Within r²SCAN+rVV10, a C atom (bonded to 3 H and C) of intact adsorbed SiMe3(OEt) on bare Mo(110) (coverage 0.89 per nm²) is found to have a minimum C–H bond length of 1.09 Å, a largest bonded C–H distance of 1.10 Å, a length of the C–C bond of 1.51 Å and a z coordinate relative to the highest non-hydrogen atom of the slab without adsorbate of 3.5 Å. heavily doped Si (Fd-3m) with Sb substituting for 1.56% of the host atoms (7.7×10²⁰ cm⁻³) (periodic array of neutral dopants, at the undoped r2SCAN lattice, no spin-orbit coupling) was studied in LAK on r²SCAN geometries (remark: the same calculation in HSE06 missed its lab check), where its calculated change in Eg with doping (host-like valence edge to host-like conduction edge) equals -0.022 eV. Within r²SCAN, a substitutional Au impurity at the Al site in 2H-AlN (charge -2) is found to have a distance of the gold atom from its nominal lattice position of 0.22 Å. A Cl atom (in Cl3Hf; bonded to Hf, and to Ga of the surface; one of 2 alike) of the adsorbed product of the step HfCl4 → HfCl3* + Cl* on bare GaN(10-10) (coverage 1.01 per nm²) was studied in HSE06 ΔSCF on r²SCAN+rVV10 geometries (remark: its lab check passed, but had no case like this; the product may have lower forms), where its Cl 2p3/2 XPS peak position on a binding-energy scale zeroed at the adsorbate-free surface's vacuum level and calibrated with one measured line equals 204.28 eV. A Si atom (in ClSi; bonded to Cl, and to 2 Ru and Al of the surface) of reacted SiCl2 (split into ClSi (on Al and Ru) and Cl (on Al and Ru)) on bare RuAl(110) (coverage 1.00 per nm²) was studied in PBEsol ΔSCF on r²SCAN+rVV10 geometries (remark: its lab check passed, but had no case like this; other products may be lower), where its Si 2p3/2 core-electron binding energy (CEBE) from EF on a scale anchored to one measured line equals 99.78 eV. Within LAK on r²SCAN geometries, an In atom (bonded to 6 O; 2.60 Å from the defect) at an O vacancy holding two H (charge +2; as one H on metal and a hydroxyl; the missing O was bonded to 2 Ga and 1 Zn; nearest metals Ga at 1.8 Å, Ga at 1.9 Å, Zn at 2.5 Å, Zn at 3.9 Å and Ga at 3.9 Å) in non-crystalline InGaZnO₄ (remark: such values missed their lab check, which had only other elements; a learned potential made the glass) is found to have a ¹¹⁵In quadrupolar coupling constant C_Q of -177 MHz. solid Mn(CO)4(NO) (molecular crystal, space group C2/c, 2 formula units per primitive cell) was studied in rev-vdW-DF2 (remark: this method missed its lab check on differences between like compounds; the crystal's bond lengths may be wrong, to judge by measurements), where its change in zero-point vibrational energy (ZPVE) upon sublimation equals -2.6 kJ mol⁻¹. Within ωB97M-V//ωB97X-D3(BJ), the gas-phase electron-impact dissociative ionization e + RuOF₂ → RuOF⁺ + F + 2e (remark: not checked against measurements) is found to have a 0 K thermochemical threshold energy of 13.25 eV. F-for-O substitution in the TiN(001)/a-Ta₂O₅/TiN(001) stack (2.0 Å from the electrode's outer plane at interface 1, at a site bonded to 2 Ta + 1 Ti, 8.6×10¹³ per cm²) was studied in LAK (remark: one site in one model; includes another atom's leaving its site; includes a wider rearrangement of the stack; another form of the defect shifts it differently; the oxide holds a little charge at the Fermi level; only its sign was checked against measurements), where its electron injection barrier shift (positive = EWF increase) equals 0.23 eV. Ga-doped Cu(110) (one substitutional Ga in the topmost layer) was studied in r²SCAN+rVV10 on rescaled rev-vdW-DF2 geometries (remark: the same calculation in rev-vdW-DF2 missed its lab check on pure metals), where its substitutional incorporation energy (Ga source: gaseous GaH₃ minus 3/2 H₂, Cu sink: crystalline Cu) equals -2.44 eV and its E_segr from a like site at 3.7 Å depth to this site (negative if exothermic) equals -0.49 eV. the gas-phase reaction CH3CH(CH3)NCHCHO → CH3CHNCHCHO + CH3 was studied in optB88-vdW//PBE0-D3(BJ), where its ΔH_298K of reaction equals 266.8 kJ mol⁻¹. Within r²SCAN+rVV10//rev-vdW-DF2, the reaction SiCl2I* → SiClI* + Cl* on Si-terminated ZrSi2(021) (axes c < a < b) (remark: the same calculation in rev-vdW-DF2 missed its lab check; the barrier may be too low, as DFT didn't follow the whole path) is found to have an activation energy from the adsorbed reactant of 0.43 eV. Within ωB97M(2) with measured sublimation enthalpies, the reaction Ir(C2H4)2(acac)(g) + 16 H2O(g) → Ir(s) + 9 CO2(g) + 47/2 H2(g) (acac: acetylacetonate) (remark: the same calculation in ωB97M-V missed its lab check) is found to have a ΔH_298K for the reaction of 6.40 eV. the gas-phase dissociative electron attachment e⁻ + Rh(CNMe) → Rh⁻ + CNMe (CNMe: methyl isocyanide) was studied in ωB97M-V//ωB97X-D3(BJ) (remark: not checked against measurements; an atom's spin-orbit lowering may be too small), where its 0 K thermochemical threshold energy equals 1.11 eV. Within PBEsol ΔSCF on r²SCAN+rVV10 geometries, an N atom (bonded to 2 C and Si, and to Si of the surface; one of 2 alike) of intact adsorbed SiMe2(NMe2)2 on bare CoSi2(111), ending in a Si-Co-Si trilayer (coverage 0.91 per nm²) (remark: its lab check passed, but had no case like this) is found to have a N 1s core-electron binding energy (CEBE) from EF on a scale anchored to one measured line of 400.19 eV. the aqueous conversion of [MoO3(C2O4)]²⁻ (distorted trigonal bipyramidal, singlet, ligand bound by 2 carboxyl O) to [MoO3(C2O4)(H2O)]²⁻ (octahedral, singlet, ligand bound by 2 carboxyl O) (balanced by liquid water; ligand, in any protonation state: oxalate) was studied in LC-ωPBE-D3(BJ)/SMD//B3LYP-D4 with no outer waters (remark: not checked against measurements), where its ΔG°(25 °C) equals 11.2 kJ mol⁻¹. Within B2GP-PLYP-D3(BJ)//ωB97X-D3(BJ), electron-impact ion-pair formation from gas-phase Co(PF₃)₃ yielding Co(PF₃)₂⁺ and PF₃⁻ (remark: not checked against measurements; spin-contaminated) is found to have a 0 K thermochemical threshold energy of 9.04 eV. Within r²SCAN, an O atom (bonded to 2 In, 1 Ga and 1 Zn; 2.63 Å from the defect) at interstitial H (charge -1; as H on metal; nearest metals Zn at 1.6 Å, Zn at 1.9 Å, Zn at 2.8 Å, Zn at 3.0 Å and In at 3.1 Å) in amorphous oxide with a metal composition of In:Ga:Zn = 2:1:3 (remark: not checked against measurements; a learned potential made the glass; the structure isn't a minimum in HSE06; usually not the lowest form at this charge; without the cell's charged background, about 0.2 eV higher per unit of positive charge; with the core hole its sign may differ) is found to have an O 1s BE shift (initial state only) vs. mean O BE of the defect-free film of 0.10 eV and an initial-state O 1s core-level shift (CLS) from the same atom's binding energy in the pristine structure of -0.06 eV. Ta on Mo's site in Mo2N in I41/amd was studied in r²SCAN, where its partial charge on tantalum from Bader analysis equals 1.33 e, its μ(Ta) equals 0.0 μ_B, its defect relaxation volume equals 1.5 Å^3 and its minimum Ta-N distance equals 2.10 Å. Within binary-encounter-Bethe (BEB) theory on Hartree-Fock orbitals with an ωB97M-V threshold, gaseous BMe2(OH) (name: hydroxydimethylborane) (remark: not checked against measurements) is found to have a total EI cross section (100 eV) of 9.07 Å², a total EI cross section (200 eV) of 7.34 Å², a total EI cross section (500 eV) of 4.37 Å² and a total EI cross section (1000 eV) of 2.66 Å². Within LAK on r²SCAN geometries, a Zn atom (bonded to 4 O; 3.91 Å from the defect) at an O vacancy holding two H (charge +2; as one H on metal and a hydroxyl; the missing O was bonded to 1 In, 1 Ga and 2 Zn; nearest metals Ga at 1.9 Å, Zn at 2.0 Å, Zn at 2.2 Å, In at 3.1 Å and Ga at 3.5 Å) in amorphous oxide with a metal composition of In:Ga:Zn = 1:3:6 (remark: such values missed their lab check; a learned potential made the glass) is found to have a C_Q (e²qQ/h) of ⁶⁷Zn of 18.8 MHz. Fe on In's site in zinc-blende InAs in F-43m (neutral, 5 unpaired electrons, 1e20 defects/cm³) was studied in PBEsol (partly with r²SCAN force constants) + T-matrix and Boltzmann transport (remark: the same calculation in r2SCAN missed its lab check; leaves out scattering by the defect's spin or reorientation; the host's gap nearly or wholly closes in this functional), where its κ_lat at 300 K with the defects modeled as pure mass disorder equals 18.1 W m-1 K-1 and its lattice thermal conductivity at 300 K with defect scattering from force-constant changes only equals 16.7 W m-1 K-1. the Σ11 (113)[1-10] symmetric tilt grain boundary in rock-salt HfN was studied in r²SCAN (remark: not checked against measurements), where its grain-boundary energy γGB equals 1.54 J/m² and its V_exc per unit area equals 0.87 Å. the aqueous conversion of [HfCl2(OH)2(H2O)2] (distorted octahedral, singlet) to [HfCl2(OH)2(H2O)3] (capped octahedral, singlet) (balanced by liquid water) was studied in PBE0-D3(BJ)/SMD//B3LYP-D4 with no outer waters (remark: not checked against measurements), where its ΔG°(25 °C) equals 32.0 kJ mol⁻¹.